Computed values

amorphous SiO2 with 4.1 OH per nm², H2 adsorbed on a full inhibitor layer of pivalic acid (bound by tBuCOOH + OH* → C5H9O2* + H2O; 2.8 per nm²), 1.45 nm² cell by transition-state theory on optB88-vdW//r2SCAN+rVV10 (remark: r2SCAN+rVV10 missed its lab check on layers' densities and losses; one patch of a glass that a learned potential made; the slab has a lower form) -> Arrhenius Ea for molecular desorption at 250 °C 0.09 eV, log10 of the rate coefficient for molecular desorption in s⁻¹ at 150 °C 11.6, log10 of the rate coefficient for molecular desorption in s⁻¹ at 250 °C 11.8, log10 of the rate coefficient for molecular desorption in s⁻¹ at 350 °C 11.9, log10 of the rate coefficient for molecular desorption in s⁻¹ at 450 °C 12.0